First-principles data

At the HSE06 level, a nanosheet of CoC4N2H4Cl2 (space group Cmmm, orthorhombic) (1 layer) shows an ionisation energy of 6.42 eV. According to PBEsol, neutral Ti on the Rh site in CrRhTi2 (space group P4/mmm, tetragonal) (32-atom cell) has a D(E) averaged from about 0.4 eV below to about 0.4 eV above EF of 0.907 states/eV per atom. According to r²SCAN, neutral In on the Sc site in FeGe2In3Sc3 (space group P31m, trigonal) (27-atom cell) has a D(E) averaged from about 0.4 eV below to about 0.4 eV above EF of 0.360 states/eV per atom. At the MS0 level, a (100) film of CuAsSe2 (about 8 Å thick (on the ordered crystal's own axes), with Bi for the outermost As) shows an E_vac − E_CBM of 3.98 eV. According to EV93, CaLa4Zn5 (space group P4/mmm, tetragonal) has a calculated bandgap energy of 0.00 eV. At the HSE12s level, a neutral Sc vacancy in LaScZn2 (space group P4/mmm) (32-atom cell) shows a D(E) averaged from about 0.4 eV below to about 0.4 eV above EF of 0.769 states/eV per atom. According to r²SCAN, substitutional Hf on the Ta site (15-fold site) in AlCTa3 (space group Cmcm, orthorhombic) (8.33% Hf) has a unit-cell parameter a of 3.195 Å, a cell parameter along the b axis of 11.00 Å, a lattice parameter c of 8.510 Å, a mean distance between the dopant and its 2 nearest neighbours of 2.243 Å and a relative change in volume per atom of 1.098 %. At the r2SCAN+SOC level, the (100) surface of AuPd (space group Pmma, orthorhombic) (11.7 Å film) shows a workfunction of 5.31 eV. At the r²SCAN level, Mo substituting for Si in MgCu2SiS4 (space group Pmn21) (1 in 4) shows an energy of substitution of 1.34 eV. According to r2SCAN+D3(BJ), substitutional F on the S site (site 1 of 2) in S2Ta (space group R-3m, rhombohedral) (1 in 16) has a D(E) averaged from about 0.4 eV below to about 0.4 eV above EF of 0.451 states/eV per atom. According to OFR2, the (111) surface of vacancy-ordered double perovskite Br6Cs2Te (space group Fm-3m, cubic) (18.8 Å film) has an ionisation energy of 5.91 eV. At the AM05 level, the (010) surface of Al8CuRh2 (space group C2/m, monoclinic) (13.6 Å film) shows a surface formation energy of 1.31 J/m².